DFT results

zinc-blende gallium(III) arsenide, gallium-site tin paired with an arsenic-on-gallium antisite defect, charge state +1; r2SCAN meta-GGA (remark: such values missed their lab check; one k-point can split like atoms by about 0.3 eV); initial-state As 3d core-level binding energy shift relative to the pristine crystal, averaged over 2 atoms at 5.5 Å from the defect center (lower value of 2 inequivalent site types at that distance) 0.19 eV; As 3d BE shift vs. defect-free bulk in the initial-state approximation (single atom 5.5 Å from the defect centre, higher-valued of 2 environments at this distance) 0.39 eV
chlorinated monoclinic HfO2(-111), with 9.2 Cl per nm², reaction Hf* + 4 Cl* + Hacnac(g) → Hf vacancy + HfCl3(acnac)(g) + HCl(g) (acnac = 4-iminopent-2-en-2-olate) at a top Hf atom (originally bonded to 4 O and 3 Cl), 1.31 nm² cell; RPBE//r2SCAN+rVV10 (remark: r2SCAN+rVV10 missed its lab check on which materials etch; includes the strain of a crowded layer; may include a rearrangement of the surface); overall reaction energy, normalized per atom removed -2.52 eV
amorphous SrTiO3, reaction Ti-O + H2 → Ti-H + H-O of one molecule with one Ti-O bond, at one 1.99 Å bond picked as typical, with the attacked Ti bonded to 5 O, and the leaving O to 2 Ti and 2 Sr at angles of 86°, 97° and 101° to the bond; r2SCAN on r2SCAN+rVV10 geometries (remark: barely checked against measurements; a learned potential made the glass; other bonds change too; probably about 0.2 eV too low, to judge by coupled cluster on molecules; the search is unsure in glasses with a metal; reducing the cations instead may be far more favourable); transition-state energy relative to the gas-phase molecule and pristine glass 1.87 eV
the reaction SiH4* + F* → SiH3* + HF* on Ir(211) precovered with 12.8 F per nm², 1.09 nm² cell; harmonic transition-state theory on r2SCAN+rVV10//rev-vdW-DF2 (remark: the same calculation in rev-vdW-DF2 missed its lab check on clean surfaces' barriers; the layer rearranges into a higher form than its reference, and a lower one may exist; an adsorbed state may be short-lived; a pose with a barely broken bond is lower; the products may have a lower form, or attract); lg(k_rev/s⁻¹) at 300 °C, site-normalised, unit coverages -1.0
cubic BN (F-43m) with Si on 1.56% of the N sites (1.3×10²¹ cm⁻³), periodic array of neutral dopants, at the undoped r2SCAN lattice, site symmetry 3m, no spin-orbit coupling; HSE06 on r2SCAN geometries (remark: not checked against measurements; another form is close in energy, and other methods may prefer it); calculated mean energy of the second-lowest majority-spin in-gap impurity band relative to the VBM 1.66 eV; calculated onset of the second-lowest majority-spin impurity band in the band gap above the VBM 1.51 eV; calculated upper edge of the second-lowest majority-spin in-gap impurity band relative to the VBM 1.83 eV; band filling of the second-lowest majority-channel impurity band inside the gap 100 %; localisation on Si of the next-to-lowest majority-spin impurity band in the gap 25 %; site-projected weight on the neighbors of Si (second in-gap impurity band from the bottom, majority spin) 31 %
titanium disilicide (TiSi2) [#63], iridium diffusion by exchange with a vacancy, Si-site substitution plus Si vacancy, a < c < b cell convention; RPBE on r2SCAN geometries (remark: the same calculation in r2SCAN missed its lab check); Q at fixed vacancy concentration 1.38 eV
elemental silver (Ag) [#225], [100] tensile deformation with full transverse and shear relaxation; GGA-PBEsol (remark: past the first instability in r2SCAN); σ_true (tension, ε = 27.5%) 15.6 GPa; σ_true (tension, ε = 30%) 16.1 GPa; σ_true (tension, ε = 32.5%) 16.3 GPa; σ_true (tension, ε = 35%) 16.4 GPa; σ_true (tension, ε = 37.5%) 16.4 GPa; σ_true (tension, ε = 40%) 16.1 GPa
dinickel silicide (Ni2Si) [#62], free-standing [100] NW (diameter 0.47 nm), wire stoichiometry Ni5Si3, 8 atoms in the 1D unit cell; r2SCAN meta-GGA (remark: not checked against measurements; magnetic here, unlike the bulk, perhaps spuriously); E − E_bulk per atom (0 K, μ of excess atoms set to that of diamond-cubic Si) 1.293 eV/atom; surface energy per nominal area at 0 K (excess atoms referenced to diamond-cubic Si) 2.28 J/m²
single Ta atom adsorbed at the B step edge (triangular microfacet) of Mg(0001); RPBE (remark: the same calculation in r2SCAN+rVV10 missed its lab check on barriers); E_a for hopping on the upper terrace 0.072 eV
F-covered α-cristobalite SiO2(101) (F coverage = 4.9 nm⁻²), Cl atom (bonded to Ta; Cl-Ta 2.23 Å) of intact adsorbed TaCl5, adsorption density 0.61 nm⁻²; r2SCAN ΔSCF on r2SCAN+rVV10 geometries (remark: not checked against measurements); Cl 2p3/2 CLS relative to gas-phase TaCl5 (Cl bonded to Ta, averaged over 5 atoms) 0.13 eV; ΔE_IS(Cl 2p3/2) relative to Cl bonded to Ta in gaseous TaCl5, averaged over 5 such Cl atoms 0.67 eV; ΔE_FS(Cl 2p3/2) relative to the mean over 5 Cl atoms bonded to Ta in gaseous TaCl5 -0.54 eV
polar o-HfO2 with 12.5% of the cations replaced by Y and 3.12% of the O sites left vacant as compensation, film orientation (001), biaxial strain +2%, one Hf28Y4O62 SQS, switching path: uniform, polar ↔ spacer layer swap; DFT-LDA (remark: the same calculation in r2SCAN+rVV10 missed its lab check; real films switch at far lower fields); intrinsic E_c from the steepest slope of the path (forward) 19.3 MV/cm; intrinsic coercive field from max. dE/dP along the path, backward switching 5.2 MV/cm
amorphous In-Ga-Zn-O (In:Ga:Zn = 3:1:1), O atom (bonded to 1 In and 2 Zn; 3.44 Å from the defect) at interstitial H (charge -1; as a hydroxyl; nearest metals Ga at 2.6 Å, Ga at 2.7 Å, In at 2.7 Å, In at 2.8 Å and In at 3.2 Å); LAK on r2SCAN geometries (remark: such values missed their lab check; a learned potential made the glass; metals trap two of the electrons, and in HSE06 such forms are almost never as stable as charge +1); C_Q(¹⁷O) 4.66 MHz
3C-silicon carbide [#216], carbon-site copper, +2 charge state with 1 unpaired e⁻; GGA-PBEsol (remark: rough, as its electronic state depends on the k-points; sensitive to a small gap between the defect's levels); radial force constant k_r between Cu and each of its 3 nearest Si neighbours 9.0 eV/Å²; k_stretch(Cu–Si) for the 4th nearest Si 8.5 eV/Å²
(100)-oriented Si0.5Ge0.5 with a 2×1 surface whose dimer atoms each carry one F, etch step (*Ge)(*Si)GeF2 + F2(g) → (*Ge)GeF3 + *SiF (F2 breaking the Ge-Si back bond; once the site has reacted with 1 F2), at the Ge that loses its 2.40 Å bond, starting from F at 1.72 and 1.78 Å, Si at 2.40 Å and Ge at 2.43 Å, 1.22 nm² surface cell; r2SCAN+rVV10 (remark: not checked against measurements; a ligand bridges two atoms, which the equation doesn't show; one random arrangement of the alloy; other bonds change too); product energy minus the sum of the isolated reactant energies -5.86 eV
free-standing monolayer h-BN hosting Bi at one B site beside one missing N atom; r2SCAN+rVV10 + spin-orbit coupling (remark: such values missed their lab check); donor level (+/0) above E_v 1.19 eV; (+1/0) charge transition level relative to the vacuum level -4.85 eV; acceptor ionization energy (0/−) 3.29 eV; (0/-1) charge transition level relative to the vacuum level -2.75 eV
the first transition state in the aqueous oxidation of the Si-Ge bond of Si(GeH3)(SiH3)(OH)-GeH3 (a cluster model of SiGe) by HO2⁻, 3 further explicit waters, etchant at 1 mol/L, multistep oxidation; at this point: Si-O forms; ωB97M-V/SMD//B3LYP-D4; Si-Ge Wiberg bond order (bond to the leaving group) 0.87; charge of the central Si in Knizia's intrinsic atomic orbital scheme 0.67 e; intrinsic atomic orbital (IAO) charge of the departing germanium 0.12 e; Si-O Wiberg bond order (forming bond) 0.17
zinc-blende gallium(III) phosphide, phosphorus-site iodine; DD-RSH-CAM (remark: a charge may not be stable); double donor level (2+/+) above E_v 1.77 eV; double donor level (2+/+) below E_c 0.54 eV; donor level (+/0) above E_v 1.83 eV; donor ionization energy (+/0) 0.48 eV
a-Ga-Zn-O (cation ratio Ga:Zn = 1:5), O atom (bonded to 1 Ga and 2 Zn; 3.54 Å from the defect) at an O vacancy (charge 0; the missing O was bonded to 4 Zn; nearest metals Zn at 1.6 Å, Zn at 1.7 Å, Zn at 1.9 Å, Zn at 2.4 Å and Zn at 3.1 Å); r2SCAN meta-GGA (remark: not checked against measurements; a learned potential made the glass; with the core hole its sign may differ); O 1s XPS binding energy shift (initial-state approximation) referenced to the mean of all O sites in the defect-free film -0.45 eV; initial-state O 1s core-level binding energy shift relative to the same atom in the defect-free structure -0.10 eV
amorphous In-Ga-Zn oxide (In:Ga:Zn = 5:1:3), 12 O atoms (those within 4 Å of the defect) at an O vacancy holding one H (charge +1; as H on metal; the missing O was bonded to 4 In; nearest metals In at 2.0 Å, In at 2.0 Å, In at 2.3 Å, In at 3.6 Å and In at 3.6 Å); r2SCAN meta-GGA (remark: not checked against measurements; a learned potential made the glass; without the cell's charged background, about 0.2 eV higher per unit of positive charge); average initial-state O 1s core-level binding energy shift relative to the same atoms in the defect-free structure 0.06 eV
reaction Co(tmeda)Cl2* → Co(CH3N(CH2)CH2CH2N(CH3)CH3)Cl2* + H* on Si-terminated CoSi2(111) precovered with 8.1 Cl per nm², 1.49 nm² cell, tmeda: tetramethylethylenediamine; optB88-vdW//rev-vdW-DF2 (remark: the same calculation in rev-vdW-DF2 missed its lab check on clean surfaces' barriers; the barrier may be far too high, as the path may not begin at the reactant's lowest pose; the surface itself rearranges); apparent activation barrier, referenced to the gas-phase reactant 1.32 eV
the reaction Ru(Me-amd)2(CO)2* → Ru(Me-amd)(CO)2* + Me-amd* on Al-terminated RuAl(100) precovered with 13.6 H per nm², 1.61 nm² cell, Me-amd: N,N'-dimethylacetamidinate; optB88-vdW//rev-vdW-DF2 (remark: the same calculation in rev-vdW-DF2 missed its lab check on clean surfaces' barriers; the barrier may be far too high, as the path may not begin at the reactant's lowest pose; the clean surface was searched harder than the layer; DFT didn't follow the whole path; the clean surface's value is doubtful; it binds differently on the clean surface); ΔE_TS relative to the clean surface (gas-phase reference for both) -1.18 eV
amorphous Ga2O3, reaction Ga-O + HF → Ga-F + H-O of one molecule with one Ga-O bond, at one 1.84 Å bond picked as typical, with the attacked Ga bonded to 5 O, and the leaving O to 3 Ga at angles of 99° and 129° to the bond; transition-state theory on r2SCAN+rVV10 (remark: not checked against measurements; a learned potential made the glass; other bonds change too; the attacked bond doesn't fully break; no tunnelling or back reaction); log10 of the frequency factor in s⁻¹ at 25 °C, zero-point term included 12.8; log10 of the frequency factor in s⁻¹ at 400 °C, zero-point term included 12.8; log10 of the frequency factor in s⁻¹ at 900 °C, zero-point term included 12.8
gas-phase reaction Rh(iPr-amd)(chd) + NH3 → Rh(NH2)(chd) + HiPr-amd, chd: 1,3-cyclohexadiene, iPr-amd: N,N'-diisopropylacetamidinato; transition-state theory on PBE0-D3(BJ) (remark: not checked against measurements; the saddle lies below the separated products; the barrier from the reactants' complex may be much higher); log10 of the rate per molecule in s⁻¹ at a co-reactant partial pressure of 100 Pa and 200 °C -2.0; log10 of the rate per molecule in s⁻¹ at a co-reactant partial pressure of 100 Pa and 300 °C 0.0; log10 of the rate per molecule in s⁻¹ at a co-reactant partial pressure of 100 Pa and 400 °C 1.4
β-silicon nitride, nitrogen vacancy paired with silicon-site boron, N site surrounded by 3 Si atoms averaging 1.73 Å away, m_tot(q = -1) = 1 μB, m_tot(q = -2) = 0 μB; HSE06 + one-dimensional multiphonon theory (remark: one charge is never the lowest (negative U); the pair isn't bound at some charges; one vibration describes it poorly; such values missed their lab check badly, and real capture can be far faster); direct nonradiative multiphonon electron capture cross section at T = 300 K, initial charge state -1 5.7e-23 cm²; direct nonradiative multiphonon electron capture cross section at T = 450 K, initial charge state -1 8.3e-21 cm²; C_n (300 K, direct multiphonon capture, defect charge q = -1 before capture) 7.9e-16 cm³/s; apparent activation energy for thermally activated electron capture, from σ_n(T) near 300 K, capture at charge -1 0.35 eV